Calculated properties

Compound; Case; Functional; Remark; Vertical -2-to--3 level measured from the valence band maximum of 4H-SiC [eV]; E(q = -3, geometry of q = -2) − E(q = -3, relaxed geometry) [eV]; Total mass-weighted displacement, -2/-3 [amu^½ Å]
substitutional La at the Si site near the interface between SiO2 and the polar faces of 4H-SiC; in 4H-SiC at a depth of 0.9 Å from its C-face (000-1) interface with SiO2 (no. 2), 4 C in the site's first shell; HSE06; "one site in one model; a metastable level; includes a wider rearrangement of the stack; not converged with the cell's size; its depth differs with its charge; includes rebonding"; 3.40; 2.21; 39.2